DFT results

willemite-II Si3N4 [I-43d], Al substituting for Si, 1 in 12 | DFT (LDA) | M_tot per cell: 1 μ_B | largest single-site spin moment (m_max): 0.098 μ_B
InAlN2 (indium aluminum nitride) [P3m1, trigonal], under +1.5% of biaxial strain in the (0001) plane (on the ordered crystal's own axes) | revPBE+D3(BJ) | computed max. energy gap near EF: 1.010 eV | computed energy of the lowest unoccupied state relative to the highest occupied state: 1.010 eV; vs measured: Al0.5In0.5N (alloy, wurtzite, P63mc): optical gap 2.56 eV (film, sputtered on sapphire, degenerate n-type 10^20-10^21 cm-3, Burstein-Moss shifted)
GeSi3 [P3m1, trigonal], point defect Al_Ge, under -1.5% of biaxial strain in the (0001) plane, 1 in 9 | DFT (r2SCAN) (remark: doubtful: it includes the strain energy of another functional's geometry) | ΔE_sub: 0.8 eV
Sr4MgZnN4 [Cmmm], (100) surface, 5.4 Å film | DFT (PBEsol) | electron affinity χ: 2.7 eV
Ga2TeSe [P-6m2, hexagonal], neutral point defect V_Se, 32-atom cell, from the pure elements | PBE+D3(BJ) | ΔEf: 3.1 eV
MnP-type vanadium monosulfide | DFT (PBEsol) | formation energy: -1.0 eV per atom; vs measured: VS (phase not stated): formation enthalpy -188 kJ/mol (298 K)
GaAl2P3 (gallium aluminum phosphide) [Imm2, orthorhombic], (0 1 0)-oriented surface, 5.8 Å film | PW91 | electron affinity χ: 5.0 eV
matlockite-type barium hydride chloride | DFT (PBEsol) | formation energy: -1.7 eV per atom
magnesium hafnate (MgHfO3) [R3c, rhombohedral] | DFT (PBE) | computed energy band gap: 5.2 eV
Si2GeSn [P-4m2, tetragonal], point defect Mg_Sn, under +2% of biaxial strain in the (001) plane, 12.5% Mg | revPBE (remark: doubtful: a missing or small moment may come from starting with too little spin, or none) | M_tot per cell: 0.000 μ_B | largest single-site spin moment (m_max): 0.000 μ_B
InAl3O6 (indium aluminum oxide) [R3, rhombohedral], point defect Ge_Al (site 2 of 3), 1 in 12 | DFT (PBE) | unit cell dimension a: 5.043 Å | lattice parameter c: 13.49 Å | average nearest-neighbor distance at the 6-coordinate dopant site: 2.061 Å | change in average atomic volume: 1.748 %
ScAlSb2 (scandium aluminum antimonide) [R3m, rhombohedral], (11-20)-oriented surface, 6.7 Å film | hybrid DFT (HSE06) (remark: doubtful: the cell's symmetry or starting geometry may have kept it from a lower structure) | computed direct gap Eg,dir: 0.954 eV